Calculated properties

When a Ga atom (neighbours O at 1.90, 1.92, 2.04 and 2.05 Å; H at 1.55 Å; nearest metal In at 2.93 Å; 1.55 Å from the defect) at interstitial H (charge -1; as H on metal; nearest metals Ga at 1.5 Å, Zn at 2.7 Å, Ga at 2.8 Å, Ga at 3.0 Å and In at 3.0 Å) in low-density non-crystalline InGaZnO4 (mass density 5.24 g/cm³) is calculated with LAK ΔSCF on r²SCAN geometries (remark: not checked against measurements; a learned potential made the glass; usually not the lowest form at this charge; without the cell's charged background, about 0.2 eV higher per unit of positive charge), the Ga 2p XPS binding energy shift vs. the mean over Ga atoms in the defect-free film is 0.10 eV.
We ran HSE06 ΔSCF on r²SCAN geometries on C on O's site next to C on O's site in beta-Ga2O3 in C2/m (charge -2, on the O site with 3 Ga at 1.84 to 1.94 Å, atom: Ga with 1 C at 1.96 Å and 5 O at 1.99 to 2.28 Å, 2.0 Å from the defect) (remark: such values missed their lab check, which had only other elements) and found that its Ga 2p XPS chemical shift vs. the equivalent site in the defect-free crystal is -1.31 eV and its Ga 2p core-level binding energy shift relative to the average over Ga sites in the perfect crystal is -1.35 eV.